DFT results

Crystal, Space group, System, Theory, Remark, Result
Ni6InGaN, I-4m2, -, r²SCAN, -, cell length a 5.244 Å; length of lattice vector c 7.412 Å; theoretical density 8.972 g/cm³; average nearest-neighbor distance 2.043 Å
La2Ni2O5, Pbam, -, MACE-MPA-0 (machine-learned potential), -, lowest Γ-point phonon frequency excluding acoustic modes (imaginary reported as negative) 54.07 1/cm
Cd2Mg6S5Te3, P3m1, -, GGA-PBEsol, -, electron effective mass 0.21 m₀
Sc6Sn2C, P-3m1, on the lattice of Sc6Sn2O, GGA-PBEsol, "doubtful: the average over energy may be far from the value at the Fermi level itself, and can even change the other way", electronic density of states near the Fermi level (within about 0.2 eV) 1.201 states/eV per atom